{"compound": "NaCl-type terbium monoantimonide", "system": "p-type conduction", "method": "DFT-HSE06", "Seebeck coefficient (1e+18 cm⁻³ doping, 300 K) [μV/K]": -4, "Seebeck coefficient (1e+19 cm⁻³ doping, 300 K) [μV/K]": -4, "Seebeck coefficient (1e+20 cm⁻³ doping, 300 K) [μV/K]": -4, "Seebeck coefficient (1e+21 cm⁻³ doping, 300 K) [μV/K]": 4}
{"compound": "orthorhombic SiSe2", "space_group": "Ibam", "system": "electrons", "method": "HSE06+SOC", "Seebeck coefficient (1e+18 cm⁻³ doping, 300 K) [μV/K]": -452, "Seebeck coefficient (1e+19 cm⁻³ doping, 300 K) [μV/K]": -258, "Seebeck coefficient (1e+20 cm⁻³ doping, 300 K) [μV/K]": -96, "Seebeck coefficient (1e+21 cm⁻³ doping, 300 K) [μV/K]": -28}
{"compound": "Ag2S5Sr2Zr", "space_group": "C2/m, no. 12", "system": "p-type conduction", "method": "r²SCAN+SOC", "remark": "The undoped crystal's own electrons and holes change the coefficient by 10 μV/K or more up to 10¹⁸ per cm³ at 600 K and up to 10¹⁹ at 900 K, and the second set's often at heavier doping and lower temperature too. Those values, of which some even have their sign reversed, hang on the gap, and on giving electrons and holes the same relaxation time. r2SCAN usually makes a gap too narrow. HSE06 gives these bands a gap of 1.16 eV", "Seebeck coefficient (1e+18 cm⁻³ doping, 300 K) [μV/K]": 455, "Seebeck coefficient (1e+19 cm⁻³ doping, 300 K) [μV/K]": 262, "Seebeck coefficient (1e+20 cm⁻³ doping, 300 K) [μV/K]": 100, "Seebeck coefficient (1e+21 cm⁻³ doping, 300 K) [μV/K]": 28}
{"compound": "ordered Mg0.25Cd0.75O", "space_group": "P-43m, no. 215", "system": "p-type conduction", "method": "HSE06+SOC", "Seebeck coefficient (1e+18 cm⁻³ doping, 300 K) [μV/K]": 801, "Seebeck coefficient (1e+19 cm⁻³ doping, 300 K) [μV/K]": 603, "Seebeck coefficient (1e+20 cm⁻³ doping, 300 K) [μV/K]": 405, "Seebeck coefficient (1e+21 cm⁻³ doping, 300 K) [μV/K]": 211}
{"compound": "AgGeBO4", "space_group": "I-4", "system": "electrons", "method": "HSE06+SOC", "Seebeck coefficient (1e+18 cm⁻³ doping, 300 K) [μV/K]": -381, "Seebeck coefficient (1e+19 cm⁻³ doping, 300 K) [μV/K]": -192, "Seebeck coefficient (1e+20 cm⁻³ doping, 300 K) [μV/K]": -58}
{"compound": "AsCdPSn", "space_group": "I2_12_12_1, no. 24", "system": "electron carriers", "method": "r²SCAN+SOC", "remark": "The undoped crystal's own electrons and holes change the coefficient by 10 μV/K or more up to 10¹⁸ per cm³ at 900 K, and the second set's often at heavier doping and lower temperature too. Those values hang on the gap, and on giving electrons and holes the same relaxation time. r2SCAN usually makes a gap too narrow. HSE06 gives these bands a gap of 0.75 eV", "Seebeck coefficient (1e+18 cm⁻³ doping, 300 K) [μV/K]": -120, "Seebeck coefficient (1e+19 cm⁻³ doping, 300 K) [μV/K]": -40}
{"compound": "C12H12F4O8Zn", "space_group": "P-1, no. 2", "system": "electron carriers", "method": "r²SCAN+SOC", "Seebeck coefficient (1e+18 cm⁻³ doping, 300 K) [μV/K]": -663, "Seebeck coefficient (1e+19 cm⁻³ doping, 300 K) [μV/K]": -465, "Seebeck coefficient (1e+20 cm⁻³ doping, 300 K) [μV/K]": -268, "Seebeck coefficient (1e+21 cm⁻³ doping, 300 K) [μV/K]": -75}
{"compound": "Ba2S2SnTe2", "space_group": "P2_1/m, no. 11", "system": "electron carriers", "method": "r²SCAN+SOC", "remark": "The undoped crystal's own electrons and holes change the coefficient by 10 μV/K or more up to 10¹⁸ per cm³ at 900 K, and the second set's often at heavier doping and lower temperature too. Those values hang on the gap, and on giving electrons and holes the same relaxation time. r2SCAN usually makes a gap too narrow. HSE06 gives these bands a gap of 1.30 eV", "Seebeck coefficient (1e+18 cm⁻³ doping, 300 K) [μV/K]": -422, "Seebeck coefficient (1e+19 cm⁻³ doping, 300 K) [μV/K]": -231, "Seebeck coefficient (1e+20 cm⁻³ doping, 300 K) [μV/K]": -83, "Seebeck coefficient (1e+21 cm⁻³ doping, 300 K) [μV/K]": -34}
{"compound": "Ge2K2O6Zn", "space_group": "C222_1, no. 20", "system": "p-type conduction", "method": "r²SCAN+SOC", "Seebeck coefficient (1e+18 cm⁻³ doping, 300 K) [μV/K]": 656, "Seebeck coefficient (1e+19 cm⁻³ doping, 300 K) [μV/K]": 458, "Seebeck coefficient (1e+20 cm⁻³ doping, 300 K) [μV/K]": 266, "Seebeck coefficient (1e+21 cm⁻³ doping, 300 K) [μV/K]": 104}
{"compound": "N2SeZr2", "space_group": "P6_3/mmc, no. 194", "system": "electron carriers", "method": "HSE06+SOC", "Seebeck coefficient (1e+18 cm⁻³ doping, 300 K) [μV/K]": -442, "Seebeck coefficient (1e+19 cm⁻³ doping, 300 K) [μV/K]": -249, "Seebeck coefficient (1e+20 cm⁻³ doping, 300 K) [μV/K]": -89, "Seebeck coefficient (1e+21 cm⁻³ doping, 300 K) [μV/K]": -23}
{"compound": "InBr3", "space_group": "C2/m", "system": "electrons", "method": "r²SCAN+SOC", "Seebeck coefficient (1e+18 cm⁻³ doping, 300 K) [μV/K]": -445, "Seebeck coefficient (1e+19 cm⁻³ doping, 300 K) [μV/K]": -266, "Seebeck coefficient (1e+20 cm⁻³ doping, 300 K) [μV/K]": -152, "Seebeck coefficient (1e+21 cm⁻³ doping, 300 K) [μV/K]": -57}
{"compound": "TlCu3Se2", "space_group": "C2/m", "system": "electrons", "method": "r²SCAN+SOC", "remark": "The undoped crystal's own electrons and holes change the coefficient by 10 μV/K or more up to 10¹⁸ per cm³ at 300 K, up to 10²⁰ at 600 K and up to 10²⁰ at 900 K, and the second set's often at heavier doping and lower temperature too. Those values hang on the gap, and on giving electrons and holes the same relaxation time. r2SCAN usually makes a gap too narrow. HSE06 gives these bands a gap of 0.62 eV", "Seebeck coefficient (1e+18 cm⁻³ doping, 300 K) [μV/K]": -203, "Seebeck coefficient (1e+19 cm⁻³ doping, 300 K) [μV/K]": -252, "Seebeck coefficient (1e+20 cm⁻³ doping, 300 K) [μV/K]": -118, "Seebeck coefficient (1e+21 cm⁻³ doping, 300 K) [μV/K]": -38}